First-principles data

We ran r²SCAN+rVV10 on the (106) surface of NaSiAsS (space group Amm2) and found that its surface formation energy is 0.2 J/m2.
We ran r²SCAN on the (11-1) surface of MgSb4O11 (space group C2) (remark: may be polar) and found that its surface formation energy is 1.4 J/m2.
We ran r²SCAN on the (311) surface of LuC (space group Fm-3m) and found that its surface formation energy is 1.2 J/m2.
We ran r²SCAN on the (100) surface of Sr3Al2Si3O12 (space group Ia-3d) (remark: may be polar) and found that its surface formation energy is 1.9 J/m2.
When the (331) surface of spinel Rh2MnO4 is calculated with r²SCAN, the surface formation energy is 1.6 J/m2.
When the (331) surface of CsVN2 (space group Fd-3m) is calculated with r²SCAN, the surface formation energy is 1.3 J/m2.
When the (100) surface of Cu2Se (space group Pca21) is calculated with r²SCAN+rVV10, the surface formation energy is 0.7 J/m2.
When the (107) surface of BiY2Ca7LiS4F16 (space group I4mm) is calculated with r²SCAN+rVV10 (remark: may be polar), the surface formation energy is 0.8 J/m2.
When the (010) surface of Zr5N4 (space group Cmmm) is calculated with r²SCAN, the surface formation energy is 1.5 J/m2.
We ran r²SCAN on the (301) surface of Zn7Cu11Pd2 (space group Pmmm) and found that its surface formation energy is 1.4 J/m2.
We ran r²SCAN on the (112) surface of PtCo3Fe8 (space group I4/mmm) and found that its surface formation energy is 2.6 J/m2.
We ran r²SCAN on the (10-11) surface of TaReP2 (space group P-6m2) and found that its surface formation energy is 1.7 J/m2.
We ran r²SCAN+rVV10 on the (11-24) surface of TaHfAs2 (space group P-6m2) and found that its surface formation energy is 1.9 J/m2.
When the (11-20) surface of NbAgO3 (space group R3c) is calculated with r²SCAN, the surface formation energy is 0.8 J/m2.
When the (101) surface of TiCaLi2O4 (space group I-42m) is calculated with r²SCAN, the surface formation energy is 1.0 J/m2.
We ran r²SCAN+rVV10 on the (013) surface of K2PdPoSe (space group Imm2) (remark: may be polar) and found that its surface formation energy is 0.5 J/m2.
When the (110) surface of CoTmCsS3 (space group Cmcm) is calculated with r²SCAN+rVV10, the surface formation energy is 0.7 J/m2.
We ran r²SCAN on the (01-18) surface of Co4Mn (space group R-3m) and found that its surface formation energy is 2.5 J/m2.
We ran r²SCAN on the (21-31) surface of Pb6TeO12 (space group R3) and found that its surface formation energy is 0.6 J/m2.
When the (010) surface of ZnMgTe2 (space group Pna21) is calculated with r²SCAN, the surface formation energy is 0.3 J/m2.
We ran r²SCAN on the (001) surface of Fe8Co4Te3Se9 (space group Pm) and found that its surface formation energy is 0.0 J/m2.
We ran r²SCAN on the (10-14) surface of dolomite (CaMgC2O6) and found that its surface formation energy is 0.6 J/m2.
When the (110) surface of AlIn2AuPd2Ti3Li2 (space group I-4m2) is calculated with r²SCAN (remark: may be polar), the surface formation energy is 1.7 J/m2.
When the (110) surface of In2Mg6N (space group P4/mmm) is calculated with r²SCAN, the surface formation energy is 0.9 J/m2.